Computed values

| Compound | Space group | Case | Theory | Remark | Result |
|---|---|---|---|---|---|
| pyrrole adsorbed on hydroxylated monoclinic HfO2(-111), with 2.3 terminal OH and 2.3 bridging OH per nm² | - | coverage 0.76 per nm², intact | ωB97M-V//r2SCAN+rVV10 | not checked against measurements | adsorption energy (negative if bound) -1.06 eV |
| amorphous Si$_{3}$N$_{4}$ surface with 4.3 F/nm² and 4.3 NH/nm² | - | etch step (*N)2SiF2 + HF(g) + NH3(g) → (*N)SiF3 + *NH + NH3(g) (HF breaking the Si-N back bond, with NH3 as the proton's relay; once the site has reacted with 1 HF), cleavage of the 1.72 Å bond of the Si initially coordinated by F at 1.58 and 1.58 Å and N at 1.72 and 1.74 Å, cell area 1.16 nm² | rev-vdW-DF2//r2SCAN+rVV10 | not checked against measurements; one patch of a glass that a learned potential made; one site of one small amorphous model; the surface is metastable, as it has a lower form | net energy change from separated reactants to separated products at the best site located -1.36 eV |
| amorphous 5:1:3 indium-gallium-zinc oxide | - | O atom (bonded to 2 In and 1 Ga; 3.30 Å from the defect) at an O vacancy holding one H (charge +1; as H on metal; the missing O was bonded to 1 Ga and 2 Zn; nearest metals Ga at 1.8 Å, Zn at 2.0 Å, Zn at 2.3 Å, Zn at 2.9 Å and Zn at 3.2 Å) | r2SCAN | not checked against measurements; a learned potential made the glass; without the cell's charged background, about 0.2 eV higher per unit of positive charge; with the core hole its sign may differ | O 1s BE shift (initial state only) vs. mean O BE of the defect-free film 0.23 eV; O 1s binding energy shift in the initial-state approximation, relative to the same atom without the defect 0.09 eV |
| bare RuAl(110) | - | C atom (bonded to 3 H and In) of intact adsorbed InMe3, coverage 1.00 per nm² | r2SCAN+rVV10 | at best metastable, as a reacted form is lower | length of the C–H bond 1.09 angstrom; length of the C–In bond 2.18 angstrom; height along the surface normal, measured from the adsorbate-free slab's topmost heavy atom 3.5 angstrom |
| OH-terminated amorphous SiO$_{2}$ (4.1 OH nm⁻²) | - | reaction O-[C4H12NSi]* + MoOCl4 → O-MoCl4(O[C4H12NSi])* at a full inhibitor layer of bis(dimethylamino)dimethylsilane (bound by SiMe2(NMe2)2 + H* → SiC4H12N* + C2H7N; 2.1 per nm²), 1.45 nm² surface unit cell | optB88-vdW//r2SCAN+rVV10 | not checked against measurements; one patch of a glass that a learned potential made; the slab has a lower form | E$_{TS}$ relative to the separated reactants 1.17 eV; energy change of reaction from isolated reactants to adsorbed products -0.22 eV |
| an adlayer of NH2 on Si-terminated C54-TiSi2(111) | - | 1.36 nm² cell | RPBE//rev-vdW-DF2 | not checked against measurements; the surface itself rearranges | average formation energy per adsorbate at a coverage of 2.9 nm⁻², relative to gas-phase NH$_{3}$ and H$_{2}$ -0.30 eV; average formation energy per adsorbate at a coverage of 5.9 nm⁻², relative to gas-phase NH$_{3}$ and H$_{2}$ -0.27 eV; average formation energy per adsorbate at a coverage of 10.3 nm⁻², relative to gas-phase NH$_{3}$ and H$_{2}$ -0.04 eV |
| amorphous MoO3 with 4.1 OH per nm² (a model of molybdenum's native oxide) | - | reaction [C6H5N]H* + Hf(NMe2)4 → [C6H5N]Hf(NMe2)3* + HNMe2 (Hf(NMe2)4 = tetrakis(dimethylamido)hafnium) at a full inhibitor layer of aniline (bound by aniline + OH* → C6H6N* + H2O; 2.7 per nm²), less one molecule per cell,, 1.46 nm² cell, gas at 10 Pa | transition-state theory on optB88-vdW//r2SCAN+rVV10 | not checked against measurements; a higher saddle may lie on the way; a structure isn't fully relaxed; from a constrained structure, not a true saddle; its electronic state is in doubt; one patch of a glass that a learned potential made; with estimated vibrations | log₁₀ of the net reaction rate per surface site (s⁻¹) at 150 °C, side reactions ignored -0.9; log₁₀ of the net reaction rate per surface site (s⁻¹) at 250 °C, side reactions ignored 1.8; log₁₀ of the net reaction rate per surface site (s⁻¹) at 350 °C, side reactions ignored 1.9 |
| InGaZnO$_{4}$ in a low-density amorphous state at 5.53 g/cm³ | - | O atom (bonded to 3 In; 3.26 Å from the defect) at an O vacancy holding one H (charge +1; as H on metal; the missing O was bonded to 4 In; nearest metals In at 2.2 Å, In at 2.3 Å, In at 2.5 Å, In at 2.5 Å and Ga at 3.5 Å) | LAK on r2SCAN geometries | such values missed their lab check; a learned potential made the glass | NQCC C_Q for ¹⁷O 4.63 MHz |
| amorphous In-Ga-Zn oxide (In:Ga:Zn = 2:1:1) | - | O atom (bonded to 1 In, 1 Ga and 2 Zn; 2.47 Å from the defect) at an O vacancy (charge 0; the missing O was bonded to 1 In, 1 Ga and 1 Zn; nearest metals Ga at 1.5 Å, In at 1.7 Å, Zn at 2.0 Å, Ga at 3.1 Å and Zn at 3.5 Å) | HSE06 on r2SCAN geometries | such values missed their lab check; a learned potential made the glass | NQCC C_Q for ¹⁷O -3.46 MHz |
| SiC | F$\bar{4}$3m, no. 216 | extrinsic Frank partial, b = 1/3⟨111⟩, ξ = ⟨110⟩, SF plane (111), best core geometry from the search, dipole configuration under periodic boundary conditions, core spacing 15 Å | r2SCAN | not checked against measurements; the cell has little or no gap, so it may not be converged | shortest Si-C bond length at the C core 1.79 angstrom; longest Si–C bond length in the C dislocation core 2.05 angstrom; C-C bond length at the C core 1.36 angstrom |
| thermal ALD of Rh on Rh(111) from Rh(MeCp)(chd), then CH3CH2I, then H2 | - | doses: 10 Pa for 2 s then 100 Pa for 10 s then 100 Pa for 10 s, with 5 s purges, chd: 1,3-cyclohexadiene | a mean-field microkinetic model on optB88-vdW//rev-vdW-DF2 (worse than guessing on published processes) | this model missed its lab check; the model has no sink for the precursor's carbon, so any that stays limits growth; no growth of Rh, with solid C favoured; that may be false, as this functional puts deposition too far uphill | net Rh atom uptake per ALD cycle at 100 °C 0.00 atoms/nm²; net Rh atom uptake per ALD cycle at 200 °C 0.00 atoms/nm²; net Rh atom uptake per ALD cycle at 300 °C 0.14 atoms/nm² |
| gas-phase reaction Li(NEtMe) → Li + NEtMe | - | - | a collision-limit estimate on ωB97M-V//PBE0-D3(BJ) | not checked against measurements | upper-limit estimate of log10(k$_{∞}$ / s⁻¹) at T = 200 °C -10.7; upper-limit estimate of log10(k$_{∞}$ / s⁻¹) at T = 300 °C -5.9; upper-limit estimate of log10(k$_{∞}$ / s⁻¹) at T = 400 °C -2.6 |
| NiLaP | P6$_{3}$/mmc, no. 194 | DFT-r2SCAN optimised crystal structure | LAK | - | (ρ₀λ)_a, constant mean free path 20.9 ×10⁻¹⁶ Ω m²; product of bulk resistivity and electron mean free path for current along c, with constant mean free path 65.9 ×10⁻¹⁶ Ω m²; ρ·λ (constant-MFP model, with ρ taken as 3/Tr σ) 27.1 ×10⁻¹⁶ Ω m² |
| structural model 2 of SiO$_{2}$ on (001)-oriented Si | - | Si atom (bonded to 1 H at 1.55 Å, 1 O at 1.73 Å and 3 Si at 2.40 to 2.52 Å; bonded to the added H; 2.0 Å into the Si from the interface) at interstitial H (charge -1; 2.5 Å into the Si from the interface) in a stack | r2SCAN ΔSCF on HSE06 geometries | atoms' shifts narrowly missed their lab check; one small model of the interface; the frozen core made Si's shifts 12% too large in test molecules | Si 2p core-level shift relative to the mean binding energy inside defect-free Si 0.36 eV |
| post-reactive complex for MoO$_{2}$F$_{2}$ + Al(C$_{2}$H$_{5}$)$_{3}$ → MoO$_{2}$(C$_{2}$H$_{5}$)F + Al(C$_{2}$H$_{5}$)$_{2}$F (ligand exchange, gas phase) | - | singlet state | ωB97X-D3(BJ) | - | Al-F bond distance (bond that forms during the reaction) 1.79 angstrom; Mayer bond order of the Al–F bond formed in the reaction 0.63 |
| amorphous 1:2:1 indium-gallium-zinc oxide | - | O atom (neighbours Ga at 1.84 Å (which has 4 O), Zn at 1.95 Å (4 O), Ga at 1.98 Å (5 O)), no defects, quench #4 | r2SCAN | not checked against measurements; a learned potential made the glass | O 1s BE shift (initial state only) vs. mean O BE of the defect-free film -0.06 eV |
| CHC(O)CHO* on Cu(111) | - | - | optB88-vdW//rev-vdW-DF2 | the same calculation in rev-vdW-DF2 missed its lab check | ΔE$_{form}$ with CH$_{4}$, H$_{2}$O and H$_{2}$ gases as the energy reference 5.34 eV |
| first intermediate in the aqueous cleavage of the Si-Si bond of Si(OH)3-SiH3 (a cluster model of silicon) by F⁻ | - | 3 further explicit waters, etchant at 1 mol/L, associative path; at this point: adduct | B3LYP-D4/C-PCM | - | Si(central)–Si(leaving) bond length 2.357 angstrom; length of the new Si-F bond 1.794 angstrom; bond angle between the newly attached and departing groups 85 deg |
| bromellite (BeO) | - | In at the Be position (In$_{Be}$) | DD-RSH-CAM | - | shortest In–O bond length, q = +1 1.96 angstrom; distance of the In atom from the lattice site, charge +1 0.04 angstrom; shortest In–O bond length, q = 0 2.05 angstrom; distance of the In atom from the lattice site, charge 0 0.03 angstrom; shortest In–O bond length, q = -1 2.12 angstrom; distance of the In atom from the lattice site, charge -1 0.10 angstrom |
| clean (101) face of TiO$_{2}$ in the anatase structure | - | surface O atom (bonded to 2 Ti, and to Si of the adsorbate; 0.2 Å above the adsorbate-free surface's top heavy atom) beside the adsorbed product of the step SiMe3(NMe2) → SiMe3* + NMe2*, adsorbate coverage of 0.86 per nm² | HSE06 ΔSCF on r2SCAN+rVV10 geometries | its lab check passed, but had no case like this; the product may have lower forms | O 1s core ionization energy (relative to the vacuum level of the surface with no adsorbate, calibrated using one experimental peak) 536.51 eV; binding energy offset of the oxygen 1s photoemission peak from the substrate's own peak 0.87 eV |
| Au | Fm$\bar{3}$m, no. 225 | freestanding 1.86 nm (100) film, thickness of 9 atomic planes | r2SCAN | not checked against measurements | energy per atom relative to the bulk crystal at 0 K 0.123 eV per atom; energy relative to bulk, normalised to the nominal surface area (T = 0 K) 1.04 J/m^2 |
| AuTi$_{3}$H$_{3}$ | Pm$\bar{3}$n, no. 223 | DFT-r2SCAN optimised crystal structure | r2SCAN + SOC + Boltzmann transport with a constant mean free path | not checked against measurements | transverse orbital magnetoresistance ratio averaged over three axes for field times mean free path of 100 T nm 1.3 %; transverse orbital magnetoresistance ratio averaged over three axes for field times mean free path of 1000 T nm 38 %; longitudinal orbital MR ratio [ρ(B) − ρ(0)]/ρ(0) at Bℓ = 100 T nm, three-axis mean 0.20 %; longitudinal orbital MR ratio [ρ(B) − ρ(0)]/ρ(0) at Bℓ = 1000 T nm, three-axis mean 2.4 % |
| breakup of the free negative ion SiH$_{2}$(CF$_{3}$)⁻ into SiH(CF$_{3}$)⁻ and H fragments | - | - | ωB97M-V//ωB97X-D3(BJ) | not checked against measurements | dissociation energy at 0 K 3.35 eV |
| polar orthorhombic (Pca21) ZrO2 | - | (001) film at 0% biaxial strain, uniform polarization reversal with the polar and spacer layers swapping roles | r2SCAN | the same calculation in r2SCAN+rVV10 missed its lab check; real films switch at far lower fields | intrinsic coercive field for forward switching, from the steepest slope of the energy path 10.2 MV/cm; backward-switching intrinsic E$_{c}$, from the steepest gradient of the energy–polarization path 10.6 MV/cm |
| Ti2AlC | P63/mmc | Al migration by the vacancy mechanism, self-diffusion | optB86b-vdW on r2SCAN geometries | not checked against measurements; activation energies built on it missed their lab check | barrier to migration parallel to the (001) plane 0.80 eV |
| hcp Ru | P6$_{3}$/mmc, no. 194 | B interstitial defect (B$_{i}$), at the energy minimum of the migration path | RPBE | the same calculation in PBEsol missed its lab check | minimum principal component of the elastic dipole tensor (positive = expansive) 15.9 eV; intermediate eigenvalue of the elastic dipole tensor (positive for lattice expansion) 15.9 eV; largest principal value of the elastic dipole tensor (positive for lattice expansion) 18.1 eV |
| the aqueous cleavage of the Si-N bond of Si(NH2)3-NHSiH3 (a cluster model of silicon nitride) by HF with acetic acid | - | 3 further explicit waters, etchant at 1 mol/L, its parts already together, associative path | ωB97M-V/SMD//B3LYP-D4 | this method missed its lab check | electronic energy of the product complex relative to the isolated reactants -170.8 kJ/mol |
| SiH$_{3}$Cl* -> SiH$_{3}$* + Cl* on PtSi(011) with Si termination, in the b < a < c setting | - | - | rev-vdW-DF2 | not checked against measurements | energy of reaction with all species adsorbed separately -1.37 eV |
| Si/Ti-terminated Ti₅Si₃(0001) with adsorbed TiI₄ | - | - | optB88-vdW//rev-vdW-DF2 | the same calculation in rev-vdW-DF2 missed its lab check on binding energies; its magnetic state may differ from rev-vdW-DF2's; the program warned about an electronic state; some starts fell apart, so it may be short-lived | G$_{ads}$ (harmonic), 10 Pa, 200 °C -2.15 eV; G$_{ads}$ (harmonic), 10 Pa, 300 °C -1.87 eV; G$_{ads}$ (harmonic), 10 Pa, 400 °C -1.60 eV |
| B-doped Si (Fd-3m, 2.3×10²⁰ cm⁻³, 0.463 at.% substitutional B) | - | periodically repeated neutral dopants, lattice constants fixed at the undoped r2SCAN values, no SOC | LAK on r2SCAN geometries | not checked against measurements | Ω$_{cell}$ × rms hole–dopant matrix element M$_{kk}$′ for k and k′ 0.39 Å⁻¹ apart at 0.12 eV from the band edge 47 eV Å³ |
| zincblende GeSi | - | Sb at the Si position (Sb$_{Si}$), Δμ$_{i}$ = 0 for all elements, relative to the elemental phases | r2SCAN with HSE06 band edges | not checked against measurements | formation energy ΔE$_{f}$ with the Fermi level at the center of the bandgap 0.71 eV; ground-state defect charge for E$_{F}$ − E$_{V}$ = E$_{g}$/2 1 e |
| Rb + Ag system (two neutral atoms in free space) | - | zero of energy at infinitely separated atoms, lowest electronic state obtained | scalar-relativistic Hartree-Fock | not checked against measurements | V(r = 2.2 Å) 2.422 eV; V(r = 2.4 Å) 1.193 eV; V(r = 2.6 Å) 0.481 eV |